Calculated properties

free-standing (101) slab of tetragonal (P42/nmc) Hf0.5Zr0.5O2 with 6 cation layers, indexed on a 3.6 × 3.6 × 5.2 Å cell, Hf and Zr in alternate planes, 1×2 cell, bare, doped with 2 Y for Hf and 1 O vacancy per 90 Å² cell, dopants in the second cation layer at the face with the lower vacuum level before doping | one-shot HSE06 on r2SCAN+rVV10 orbitals and geometries (remark: the same calculation in r2SCAN+rVV10 missed its lab check) | segregation energy from the film's middle (negative if favorable) -0.498 eV per Y